DFT results

Within transition-state theory with Eckart tunneling on r²SCAN-D4//ωB97X-D3(BJ), the gas-phase proton-transfer reaction WBr5 + HI → WBr4I + HBr (remark: the same calculation in ωB97M-V missed its lab check on rates; strong spin-orbit coupling is left out) is found to have a log₁₀ of the rate coefficient in cm³ molecule⁻¹ s⁻¹ at 100 °C in the high-pressure limit of -15.2, a log₁₀ of the rate coefficient in cm³ molecule⁻¹ s⁻¹ at 200 °C in the high-pressure limit of -14.9, a log₁₀ of the rate coefficient in cm³ molecule⁻¹ s⁻¹ at 300 °C in the high-pressure limit of -14.7 and a log₁₀ of the rate coefficient in cm³ molecule⁻¹ s⁻¹ at 400 °C in the high-pressure limit of -14.5.
Cl on Sb's site in GaAlSb2 (P-4m2) (an ordered alloy, with the pure elements as reservoirs) was studied in HSE06 (remark: not checked against measurements), where its formation energy ΔE_f with the Fermi level at the center of the bandgap equals 0.64 eV, its equilibrium charge state for a mid-gap Fermi level equals 2 e, its E_f(q = +2, E_F = E_VBM) equals -0.45 eV, its E_f(q = 0, E_F = E_VBM) equals 0.89 eV and its E_f(q = -1, E_F = E_VBM) equals 1.97 eV.